Simulation summary

crystal; method; result
oxygen on a -2% strained niobium (110) surface with a layer of rhodium just beneath the top atomic layer; the mean of r2SCAN and BEEF-vdW; "O adsorption energy at 1/4 ML -5.04 eV; O adsorption energy from 1/4 to 1/2 ML -4.64 eV; O adsorption energy from 1/2 to 1 ML -3.96 eV; change in work function at 1/4 ML -0.20 eV; upright O vibration at 1/4 ML 481 cm⁻¹; energy of swapping the top two layers under oxygen 1.1 eV/atom"
oxygen on a +4% strained osmium (0001) surface with a layer of rhodium just beneath the top atomic layer; BEEF-vdW (VASP); O adsorption energy at 1/4 ML -3.01 eV
adsorbed oxygen on a single-layer Ti skin on Re(0001) (slab strained by +3%); HSE06 (our DFT code, free layers: 2, k points: 12, layers: 4, spin orbit: False); "O adsorption energy at 1/4 ML -7.02 eV; change in work function at 1/4 ML 0.19 eV"
adsorbed oxygen on a single-layer Ru skin on Rh(111) (slab strained by +8.5%); the mean of r2SCAN and BEEF-vdW; "O adsorption energy at 1/4 ML -3.46 eV; upright O vibration at 1/4 ML 386 cm⁻¹; energy of swapping the top two layers under oxygen 0.041 eV/atom"
O on Ag(111) under +5% strain; BEEF-vdW (VASP); "O adsorption energy at 1/4 ML -0.33 eV; O adsorption energy from 1/4 to 1/2 ML 0.44 eV"
oxygen on a monolayer of Pt on Cu on Pd(111); the mean of r2SCAN and BEEF-vdW; "O adsorption energy at 1/4 ML -0.85 eV; O adsorption energy from 1/4 to 1/2 ML -0.17 eV; energy of swapping the top two layers under oxygen -0.18 eV/atom"
adsorbed oxygen on a single-layer Ir skin on Cu(111) (slab strained by +6%); BEEF-vdW (VASP, free layers: 2, k points: 12, layers: 4, spin orbit: False); "O adsorption energy at 1/4 ML -1.94 eV; upright O vibration at 1/4 ML 505 cm⁻¹"
adsorbed oxygen on a single-layer W skin on Pt(111) (slab strained by +3%); the mean of r2SCAN and BEEF-vdW; "O adsorption energy at 1/4 ML -4.38 eV; upright O vibration at 1/4 ML 504 cm⁻¹; energy of swapping the top two layers under oxygen 0.85 eV/atom"
O on Al(111) under -1% strain; the mean of r2SCAN and BEEF-vdW; "O adsorption energy at 1/4 ML -4.42 eV; O adsorption energy from 1/4 to 1/2 ML -4.67 eV; O adsorption energy from 1/2 to 1 ML -5.06 eV; change in work function at 1/4 ML -0.11 eV; upright O vibration at 1/4 ML 393 cm⁻¹; energy of swapping the top two layers under oxygen 0.00 eV/atom"
chemisorbed O on 1 ML Zn/Re(0001); r2SCAN (VASP); "O adsorption energy at 1/4 ML -2.26 eV; change in work function at 1/4 ML 0.49 eV"
oxygen on a monolayer of Co on Co on Ni(111) at -2% strain; r2SCAN (our DFT code, four layers); "O adsorption energy at 1/4 ML -2.62 eV; O adsorption energy from 1/4 to 1/2 ML -1.56 eV"
O/Ir/Ir/Ru(0001) at -4.2% strain; r2SCAN (VASP, free layers: 3, k points: 16, layers: 6, spin orbit: False); "O adsorption energy at 1/4 ML -1.60 eV; upright O vibration at 1/4 ML 577 cm⁻¹"
O on Ir(111) under +1.3% strain; HSE06 (VASP, free layers: 2, k points: 12, layers: 4); "O adsorption energy at 1/4 ML -1.72 eV; change in work function at 1/4 ML 0.21 eV"
oxygen on Re(0001) at +5% strain; r2SCAN (VASP); "O adsorption energy at 1/4 ML -4.06 eV; O adsorption energy from 1/4 to 1/2 ML -3.94 eV; O adsorption energy from 1/2 to 1 ML -3.45 eV"
oxygen adsorbed on Re(0001) with a subsurface Tc layer; BEEF-vdW (VASP, free layers: 2, k points: 12, layers: 4, spin orbit: False); "O adsorption energy at 1/4 ML -3.43 eV; upright O vibration at 1/4 ML 519 cm⁻¹"
Al/Ir/Rh(111) surface (one Al layer) with adsorbed oxygen; the mean of r2SCAN and BEEF-vdW; "O adsorption energy at 1/4 ML -4.86 eV; O adsorption energy from 1/4 to 1/2 ML -4.75 eV; O adsorption energy from 1/2 to 1 ML -4.89 eV; change in work function at 1/4 ML 0.27 eV; upright O vibration at 1/4 ML 483 cm⁻¹; energy of swapping the top two layers under oxygen 1.3 eV/atom"
O/Pt/Pt/Zn(0001) at +4% strain; HSE06 (our DFT code, free layers: 2, layers: 4); "O adsorption energy at 1/4 ML -0.57 eV; change in work function at 1/4 ML -0.01 eV"
oxygen on a monolayer of Pt on Pd(111) at +4% strain; r2SCAN (VASP); "O adsorption energy at 1/4 ML -1.74 eV; O adsorption energy from 1/4 to 1/2 ML -1.13 eV; O adsorption energy from 1/2 to 1 ML -0.15 eV"
adsorbed oxygen on a single-layer Tc skin on Pd(111) (slab strained by -3%); PET-MAD (a learned potential); "O adsorption energy at 1/4 ML -4.47 eV; O adsorption energy from 1/4 to 1/2 ML -4.22 eV; O adsorption energy from 1/2 to 1 ML -3.71 eV; upright O vibration at 1/4 ML 492 cm⁻¹"
oxygen on a +1% strained nickel (111) surface with a layer of copper just beneath the top atomic layer; r2SCAN (our DFT code, four layers); "O adsorption energy at 1/4 ML -2.97 eV; O adsorption energy from 1/4 to 1/2 ML -1.75 eV"
oxygen on a monolayer of Os on Ir on Os(0001) at +4% strain; r2SCAN (VASP, free layers: 3, k points: 12, layers: 6, spin orbit: False); "O adsorption energy at 1/4 ML -3.31 eV; upright O vibration at 1/4 ML 471 cm⁻¹"
adsorbed oxygen on a single-layer Tc skin on Ir(111) (slab strained by +4%); HSE06 (our DFT code, free layers: 3, k points: 12, layers: 6); "O adsorption energy at 1/4 ML -4.14 eV; O adsorption energy from 1/4 to 1/2 ML -3.59 eV; change in work function at 1/4 ML 0.06 eV"
oxygen on a +4% strained osmium (0001) surface with a layer of platinum just beneath the top atomic layer; the mean of r2SCAN and BEEF-vdW; "O adsorption energy at 1/4 ML -3.22 eV; O adsorption energy from 1/4 to 1/2 ML -2.70 eV; O adsorption energy from 1/2 to 1 ML -2.10 eV; change in work function at 1/4 ML -0.23 eV; upright O vibration at 1/4 ML 391 cm⁻¹; energy of swapping the top two layers under oxygen -0.16 eV/atom"
O on Pd(111) under +1.5% strain; RPA (VASP, free layers: 2, layers: 4); "O adsorption energy at 1/4 ML -1.36 eV; O adsorption energy from 1/4 to 1/2 ML -0.77 eV"